[LDA] V3CN2 (P-3m1), (10-10) surface, 7.6 Å film: density of states N(E) averaged over approximately EF ± 0.2 eV = 0.673 states/eV per atom
[GGA-PBEsol] CoFe, (001)-oriented film, film thickness ~8 Å, {110}-oriented with respect to the parent cubic axes, Ru in place of the outermost Fe: density of states N(E) averaged over approximately EF ± 0.2 eV = 1.712 states/eV per atom, spin polarisation of the electronic states near the Fermi level = -33.45 %, largest atomic spin magnetic moment = 1.674 μ_B
[GGA-PBEsol] (001) gamma-TiCu surface (P4/nmm), 11.8 Å thick: density of states N(E) averaged over approximately EF ± 0.2 eV = 1.148 states/eV per atom
[r²SCAN] (100) ZrCuSiAs surface (P4/nmm), 9.1 Å thick: density of states N(E) averaged over approximately EF ± 0.2 eV = 0.370 states/eV per atom
[r²SCAN+D3(BJ)] Hf4N3 (I4/mmm), (100) surface, 11.2 Å film: density of states N(E) averaged over approximately EF ± 0.2 eV = 0.417 states/eV per atom
[r²SCAN] PdZnAl4 (R-3m): density of states N(E) averaged over approximately EF ± 0.2 eV = 0.282 states/eV per atom
[GGA-PBEsol] TiNbO4 (I-4m2): density of states N(E) averaged over approximately EF ± 0.2 eV = 0.586 states/eV per atom, spin polarisation of the electronic states near the Fermi level = 53.90 %, largest atomic spin magnetic moment = 0.384 μ_B
[GGA-PBEsol] SnAl2 (P6222), (11-20) surface, 11.2 Å film (remark: doubtful): density of states N(E) averaged over approximately EF ± 0.2 eV = 0.426 states/eV per atom
[GGA-PBE] (10-10) hexagonal close-packed Sr surface, 3.6 Å thick: density of states N(E) averaged over approximately EF ± 0.2 eV = 1.604 states/eV per atom
[GGA-PBEsol] (11-20) Ta2BP surface (R-3m), 6.7 Å thick: density of states N(E) averaged over approximately EF ± 0.2 eV = 0.518 states/eV per atom
[PBE+D3(BJ)] CuSnO2 (P4mm): density of states N(E) averaged over approximately EF ± 0.2 eV = 0.460 states/eV per atom, avg. Fermi velocity vF = 3.193 10⁵ m/s
[LDA] (11-20) WC-type NbN surface, 13.2 Å thick: density of states N(E) averaged over approximately EF ± 0.2 eV = 0.376 states/eV per atom
[GGA-PBEsol] (11-20) CoPd surface (P-6m2), 5.3 Å thick: density of states N(E) averaged over approximately EF ± 0.2 eV = 1.388 states/eV per atom, spin polarisation of the electronic states near the Fermi level = -78.60 %, largest atomic spin magnetic moment = 1.998 μ_B
[LDA] W2MoSi6, (001)-oriented film, thickness ≈ 10 Å, indexed as {100} in the underlying tetragonal cell, Nb substituted for the outermost W: density of states N(E) averaged over approximately EF ± 0.2 eV = 0.488 states/eV per atom
[LDA] (111) L12 ScAl3 surface (Pm-3m), 14.1 Å thick: density of states N(E) averaged over approximately EF ± 0.2 eV = 0.421 states/eV per atom
[GGA-PBEsol] (100) Ru4Cu3Al3 surface (C2/m), 21.8 Å thick: density of states N(E) averaged over approximately EF ± 0.2 eV = 0.779 states/eV per atom